DFT results

Task: estimate the r2SCAN+D4 result for monoclinic CaSrSCl2 (space group P2/m).
Answer: static dielectric constant 6.6